Calculated properties

Calculations on the (001) surface of BaSr2Pd in Cmcm (20.7 Å film) with r²SCAN+SOC yield a density of states within about 0.2 eV of the Fermi level of 0.702 states/eV per atom. With GGA-PBEsol, we obtain for Ga$_{4}$PdPtSc$_{2}$ in Amm2, no. 38 a density of states within about 0.2 eV of the Fermi level of 0.386 states/eV per atom, a shear modulus (Hill average) of 55.48 GPa, a Young's modulus (Hill average) of 145.1 GPa, a Poisson's ratio (Hill average) of 0.307, a longitudinal speed of sound in a polycrystal of 4.866 km/s and a transverse speed of sound in a polycrystal of 2.566 km/s. With GGA-PBEsol, we obtain for a (001) film of TiNiCu2 (about 10 Å thick ({001} on the underlying tetragonal axes), with Ag for the outermost Cu) a density of states within about 0.2 eV of the Fermi level of 0.637 states/eV per atom. With SOGGA, we obtain for FeRh4Si2 in R-3m a density of states within about 0.2 eV of the Fermi level of 0.365 states/eV per atom, a spin polarisation near the Fermi level of -1.95 % and a largest spin moment on one atom of 3.046 μB. Calculations on the (010) face of In$_{4}$Ba$_{3}$Ge$_{2}$ in C2/m, no. 12 (7.1-Å-thick slab) with HSE yield a density of states within about 0.2 eV of the Fermi level of 0.302 states/eV per atom. With vdW-DF-cx, we obtain for the (110) surface of Ni3Cu in P4/mmm (5.2 Å film) a density of states within about 0.2 eV of the Fermi level of 1.637 states/eV per atom, a spin polarisation near the Fermi level of -76.64 % and a largest spin moment on one atom of 0.736 μB. Calculations on the (110) surface of La2O in P4/mmm (7.7 Å film) with r²SCAN+SOC (remark: doubtful) yield a density of states within about 0.2 eV of the Fermi level of 0.828 states/eV per atom. Calculations on the (010) face of CoMo$_{2}$W$_{2}$ in Cm, no. 8 (6.3-Å-thick slab) with r²SCAN yield a density of states within about 0.2 eV of the Fermi level of 0.784 states/eV per atom, a spin polarisation near the Fermi level of 7.37 % and a largest spin moment on one atom of 1.788 μB. Calculations on the (100) surface of Co3Ni8 in C2/m (7.5 Å film) with GGA-PBEsol yield a density of states within about 0.2 eV of the Fermi level of 1.324 states/eV per atom, a spin polarisation near the Fermi level of -74.68 % and a largest spin moment on one atom of 1.875 μB. Calculations on the (10-10) face of Sn$_{2}$In$_{3}$PdCa$_{3}$ in P-62m, no. 189 (19.6-Å-thick slab) with BEEF-vdW (remark: doubtful) yield a density of states within about 0.2 eV of the Fermi level of 0.468 states/eV per atom. With r²SCAN, we obtain for HgLiRbF$_{6}$ in P312, no. 149 a density of states within about 0.2 eV of the Fermi level of 1.113 states/eV per atom. With GGA-PBEsol, we obtain for ScZrSnC in P63mc a density of states within about 0.2 eV of the Fermi level of 0.265 states/eV per atom, a shear modulus (Hill average) of 81.79 GPa, a Young's modulus (Hill average) of 199.5 GPa, an elastic constant C11 of 239.5 GPa, an elastic constant C12 of 64.57 GPa and an elastic constant C13 of 60.08 GPa.